Computed values

| crystal | case | method | remark | energy of the highest occupied state measured from the wurtzite film's, with the anions as the common reference [eV] | lowest unoccupied eigenvalue with the wurtzite film's set to zero (anion alignment) [eV] |
|---|---|---|---|---|---|
| (Zn, Zr) co-doped layered hexagonal AlN with 16.7% Zn and 16.7% Zr on the cation sites, layers held flat | on a wurtzite-phase (0001) template at +1% epitaxial strain, single quasirandom Al32Zn8Zr8N48 supercell | HSE06 on r2SCAN+rVV10 geometries | not checked against measurements | 0.65 | -0.54 |
| (Zn, Si) co-doped layered hexagonal AlN with 16.7% Zn and 16.7% Si on the cation sites, layers held flat | on a wurtzite-phase (0001) template at -1% epitaxial strain, single quasirandom Al32Zn8Si8N48 supercell | HSE06 on r2SCAN+rVV10 geometries | not checked against measurements | 0.29 | 0.06 |
| (Mg, Si) co-doped layered hexagonal AlN with 16.7% Mg and 16.7% Si on the cation sites, layers held flat | on a wurtzite-phase (0001) template at +1% epitaxial strain, single quasirandom Al32Mg8Si8N48 supercell | HSE06 on r2SCAN+rVV10 geometries | not checked against measurements | 0.71 | 0.77 |